First-principles data

1. luzonite AlGa3As4 (P-43m, No. 215), Ca atom occupying an Al lattice site (Ca_Al), an ordered alloy: HSE06 (remark: not converged with the cell's size; not checked against measurements) 300 K emission peak width (FWHM) for capture of a CBM electron by the 0 charge state 0.26 eV